Calculated properties

At the r2SCAN+rVV10 level, Cs2N2F (C2/m) shows a log moment slope with log volume of 4.02 and a hydrostatic bulk modulus of 21.0 GPa.